Computed values

| compound | space group | case | theory | result |
|---|---|---|---|---|
| PdAg2Se (palladium silver selenide) | Cmcm | - | r2SCAN+rVV10 | volume 18.1 Å³ per atom |
| MgZn2SnPN5 | P21 | Al on Sn's site | r2SCAN+rVV10, against HSE06's band edges | Al's acceptor level above the valence-band top 0.55 eV; defect's deepest level, from the nearer band edge 0.55 eV |
| Cr5O12 (chromium oxide) | R-3 | - | r2SCAN+U | density 3.02 g/cm³; energy above competing phases -7 meV/atom |
| Hf7N (hafnium nitride) | P6_3/mmc | (11-23) facet | DFT-r2SCAN | surface energy 2.15 J/m² |